{"compound": "InBP₂", "space_group": "R3m, no. 160", "system": "(112̄0)-oriented surface, 5.5 Å film", "method": "RPBE", "work function [eV]": 3.93}
{"compound": "NiPdGe", "space_group": "P4/nmm, no. 129", "system": "(100)-oriented surface, 9.0 Å film", "method": "r²SCAN", "density of states within about 0.2 eV of the Fermi level [states/eV per atom]": 0.309}